Simulation summary

Calculations on the (110) surface of BeGeSb2 (I-42d) (ending in Sb over BeGe, from the bulk band edges) with r²SCAN+rVV10 yield an ionization potential of 4.72 eV.

Calculations on the (021) facet of barium tungsten oxide (BaW$_2$O$_6$) (C2/m, no. 12) (outermost layer 2 O, subsurface W) with r²SCAN+U yield a moment within spheres of topmost atoms (W) of 0.36 μB.

With r²SCAN+rVV10 with HSE06 band edges, we obtain for Ni substituting for Al in silver mercury aluminum telluride (AgHg$_2$AlTe$_4$) (I$\bar{4}$2m, no. 121) (growth conditions giving the lowest defect formation energy) a formation energy with Fermi level at valence band top (charge -3) of 4.22 eV.

With HSE06 hybrid DFT, we obtain for the (101) facet of hafnium titanium nickel antimonide (HfTi$_2$Ni$_4$Sb$_4$) (I$\bar{4}$2m, no. 121) (outermost layer half a layer of Sb, subsurface Ni, from the bulk band edges) an electron affinity of 3.93 eV.

Calculations on zinc nickel oxide (ZnNi$_4$O$_8$) (R$\bar{3}$m, no. 166) with r2SCAN meta-GGA yield a net moment of 0.00 μB per atom.

Calculations on antisite Cu on the Zn sublattice in stannite SnZnCu$_2$S$_4$ (growth conditions giving the lowest defect formation energy) with r²SCAN with HSE06 band edges (remark: further charges may be stable) yield a formation energy with Fermi level in mid gap of 0.19 eV.

With r2SCAN meta-GGA, we obtain for a dilute Mn solute in LaRh2Ge2 (I4/mmm) (remark: it replaces Rh) a heat of solution at saturation of 0.19 eV, a change of volume of 0.9 Å³ per solute atom and a solute moment of 3.5 μB.

Calculations on a substitutionally disordered alloy of Ga$_{0.75}$In$_{0.25}$Se (P$\bar{6}$m2, no. 187) with r²SCAN+rVV10 yield an energy of formation of -0.66 eV per atom.